Calculated properties

| compound | space group | case | theory | result | expt. |
|---|---|---|---|---|---|
| C8H6Cl2N2 | Pca21 | - | r2SCAN+D3(BJ) | reciprocal of the direction-averaged inverse hole effective mass 1.676 m_e | - |
| AlCuS2 | R-3m | - | PBEsol | reciprocal of the direction-averaged inverse hole effective mass 0.695 m_e | AlCuS2 (I-42d): hole mass 1.1 m_e (single crystal, heavy holes, topmost valence band V1, from exciton translation mass 1.0-1.3, exciton reflectivity analysis) |
| Cd5Mg2Te7 | R3m | -2.4% uniaxial strain along [0001] | r²SCAN | reciprocal of the direction-averaged inverse hole effective mass 0.301 m_e; E_strain 3.277 meV atom⁻¹; applied uniaxial stress (σ > 0 for tension) -1.183 GPa | - |
| C18H4F4N4S4 | P-1 | - | r2SCAN+D3(BJ) | reciprocal of the direction-averaged inverse hole effective mass 3.008 m_e | - |
| ScAl6BN8 | P3m1 | - | r²SCAN | reciprocal of the direction-averaged inverse hole effective mass 0.918 m_e | - |
| TeO2 | C2/c | +3% shear strain between [100] and [010] | mBEEF | reciprocal of the direction-averaged inverse hole effective mass 1.131 m_e | - |
| Mg5Hg2Se7 | R3m | - | r²SCAN | reciprocal of the direction-averaged inverse hole effective mass 0.314 m_e | - |
| CdCN2 | R-3m | -2.4% biaxial strain in the (0001) plane | vdW-DF3-opt1 | reciprocal of the direction-averaged inverse hole effective mass 0.785 m_e; E_strain 6.634 meV atom⁻¹; average in-plane normal stress (+ tensile, − compressive) -3.357 GPa | - |